{"formula": "Pt2NiPd2", "sg": "Cm, monoclinic", "xc": "LDA", "remark": "doubtful: it includes the strain energy of another functional's geometry", "energy of mixing ΔE_mix (reference states: Pt2Ni3 and Pt2Pd3, both in space group C2/m) [meV atom⁻¹]": 27.81}